{"formula": "Hf2SnS2Se4", "sg": "P3m1", "case": "+3% biaxial strain in the (0001) plane", "xc": "r2SCAN+D3(BJ)", "energy relative to the unstrained cell [meV/atom]": 19.73, "mean in-plane stress, positive in tension [GPa]": 4.087}
{"formula": "MgSe2", "sg": "No. 166", "case": "under biaxial strain of +3.6% in the (0001) plane, other dimensions fixed", "xc": "SCAN", "energy relative to the unstrained cell [meV/atom]": 19.60, "mean in-plane stress, positive in tension [GPa]": 3.386}
{"formula": "SrSiO3", "sg": "Pm-3m", "case": "+3% uniaxial strain along [110], other dimensions held", "xc": "PBEsol", "energy relative to the unstrained cell [meV/atom]": 11.93, "uniaxial stress, positive in tension [GPa]": 12.79}
{"formula": "SnBi12O20", "sg": "No. 197", "case": "uniaxial strain ∥ [111]: -3.6%, transverse dimensions constant", "xc": "MACE-MPA-0 (machine-learned potential)", "energy relative to the unstrained cell [meV/atom]": 5.548, "uniaxial stress, positive in tension [GPa]": -3.006}